According to DFT (r2SCAN), amorphous 56SiO₂–24GeO₂–20MgO (mol%) (remark: a learned potential made the glass) has a static dielectric constant of 5.93.
At the DFT (r2SCAN) level, amorphous Si55Ge40Ti5 oxide (remark: a learned potential made the glass) shows a static dielectric constant of 4.96.
At the DFT (r2SCAN) level, amorphous Si95Al5 oxynitride with 37% N (remark: a learned potential made the glass) shows a static dielectric constant of 5.49.
According to DFT (r2SCAN), amorphous Si52H25C23 at 2.187 g/cm³ (remark: a learned potential made the glass) has a static dielectric constant of 12.1.
At the DFT (r2SCAN) level, amorphous Si71Al29 oxynitride with 51% N (remark: a learned potential made the glass) shows a static dielectric constant of 7.06.
At the DFT (r2SCAN) level, amorphous Zr57Mg29La14 oxynitride with 50% N (remark: a learned potential made the glass) shows a static dielectric constant of 25.9.
According to DFT (r2SCAN), amorphous La52Nb33Hf15 oxide (remark: a learned potential made the glass) has a static dielectric constant of 21.3.
According to DFT (r2SCAN), amorphous Zr93Si7 oxynitride with 29% N (remark: a learned potential made the glass) has a static dielectric constant of 24.9.